Calculated properties

crystal; symmetry; method; volume at 300 K from a machine-learned potential including vibrational effects [Å³ per atom]
monoclinic MgSn₂F₆; C2/c; a learned potential, at 300 K with vibrations, on a structure that the potential relaxed and DFT didn't; 20.07
Cs₂NaCeF₆ elpasolite; -; a learned potential, at 300 K with vibrations, on a structure that the potential relaxed and DFT didn't; 19.79